Simulation summary

Within PBEsol on HSE06 geometries, the hafnium-vacancy pair (HfLa–VLa) in hexagonal La₂O₃ (P3̄m1) (charge -1, spin 1/2, about C1 symmetry, nucleus: La with 7 O at 2.35 to 2.77 Å, 2.5 Å from the atom with the most spin) (remark: this charge is never the stable one; not fully relaxed; the isotropic part lacks core polarization) is found to have an isotropic HFCC for lanthanum-139 of 29.6 MHz and an anisotropic ¹³⁹La hyperfine coupling constant b (A∥ = a + 2b) of 18.9 MHz.